orthorhombic Al1 Ga1 In1 N3 [#31] | SCAN+rVV10 | calculated bandgap energy 1.43 eV